- amorphous tin zinc oxide (Sn:Zn = 2:1 in atomic ratio) with interstitial hydrogen, Fermi level at the conduction band minimum, against ½H2: r2SCAN (remark: a learned potential made the glass; not checked against measurements) SD of E_form over sites (charge state +1) 0.18 eV, site-to-site standard deviation of the defect formation energy (q = -1, hydride only for q = -1) 0.29 eV
- F migration along the coincidence-lattice interface of Ir(111) with Si-terminated 3C-SiC(111), matched at 4:3 surface cells, rotated by 30°, SiC strained by 1.9% and 1.9%: PBEsol (remark: the same calculation in r2SCAN missed its lab check; an idealized interface) Q ∥ [-101] (incl. any defect formation) 2.01 eV, Q ∥ [1-21] (incl. any defect formation) 2.01 eV, activation energy in the easiest direction minus the bulk value -1.27 eV, activation enthalpy of s·δ·Dgb relative to volume diffusion, lowest-energy direction -3.65 eV
- elementary step CH3CH2OH* → CH3CH2O* + H* on the Ir(111) surface precovered by 2.5 Me-amd nm⁻², 1.61 nm² cell, Me-amd: N,N'-dimethylacetamidinate: harmonic transition-state theory on r2SCAN+rVV10//rev-vdW-DF2 (remark: the same calculation in rev-vdW-DF2 missed its lab check on clean surfaces' barriers; any barrier to entering the layer is left out) log10 of the reactive sticking probability at 300 °C, assuming no blocking by the layer -1.0
- wurtzite GaN (P63mc), interstitial Mo, charge +3, spin 3/2, about Cs symmetry, nucleus: Ga with 4 N at 1.94 to 1.96 Å, 3.89 Å from the atom with the most spin: PBEsol on HSE06 geometries (remark: the isotropic part lacks core polarization) ⁶⁹Ga isotropic hyperfine coupling 19.2 MHz, Ga-69 dipolar hyperfine constant A_dip (A∥ = A_iso + 2A_dip) 1.74 MHz
- exit-channel complex of the gas-phase RuCl4 + Zn(C2H5)2 → Ru(C2H5)Cl3 + Zn(C2H5)Cl ligand exchange, singlet: PBE0-D3(BJ)//ωB97X-D3(BJ) (remark: not checked against measurements; a ground state's spin is unsure) enthalpy relative to the separated reactants at 298 K -224.1 kJ mol⁻¹
- Pt(111)/monoclinic HfO2(010)/Pt(111) stack, Hf atom (bonded to 4 O at 1.97 to 2.08 Å, 1 Pt at 2.67 Å and 1 N at 2.74 Å; bonded to the added N; 2.5 Å into the monoclinic HfO2(010) from the electrode's outer plane) at interstitial N (1.2 Å outside the electrode's outer plane) in a stack: PBEsol ΔSCF on r2SCAN geometries (remark: atoms' shifts narrowly missed their lab check; one small model of the interface; the oxide's binding energies are probably too high) Hf 4f binding energy relative to gas-phase HfF4 (solid referenced to the Fermi level, gas to the vacuum level) -9.23 eV
- otherwise pristine GaP(110) surface, reaction H* + H* → H2(g) (recombinative desorption) at two top atoms that face each other across a trough (Ga-H and P-H), 1.25 nm² cell: HSE06-D3(BJ)//r2SCAN+rVV10 (remark: its k-points omit Γ, so the gap may be too wide) E_LUMO − E_vac of the slab after reaction, with any gaseous byproduct removed -3.70 eV
- 2H-MoS2 (P63/mmc), C on S's site next to W on Mo's site, 2H polytype, at the measured lattice, charge -1, Cs symmetry, atom: the defect's C, with 1 W and 2 Mo as neighbours: r2SCAN ωE (stiffest axis, all other atoms clamped) 609 cm^-1, Einstein wavenumber along the intermediate principal axis (all other atoms fixed) 571 cm^-1, single-atom vibrational frequency in the softest direction with all other atoms frozen 565 cm^-1